1. C on Si's site near the interface of nitrided SiO2 on the polar faces of 4H-SiC, 0.7 Å into the 4H-SiC from interface 1, the Si face, (0001), of 4H-SiC against nitrided SiO2: HSE06 (remark: one site in one model; a metastable level; this method missed its lab check) transition level above valence band of 4H-SiC (0/-1) 3.12 eV, transition level above valence band of 4H-SiC (-1/-2) 3.11 eV